First-principles data

In the lab, unstrained TiSi2 (face-centred orthorhombic, Fddd) shows a band gap of 0 eV (a metal, no gap). With hybrid DFT (HSE06), we obtain for C54 TiSi2 (Fddd) (+1.6% (100) biaxial strain) a calculated Eg of 0.0 eV.